- clean Σ9(221) boundary in copper: PET-MAD (a learned potential) boundary energy 0.876 J/m², excess volume 0.253 Å
- Ru (10-14) grain boundary (structure 2): r²SCAN (VASP, on a learned potential's structure, cutoff ev: 450, mesh ang: 32, semicore: True) boundary energy 1.922 J/m²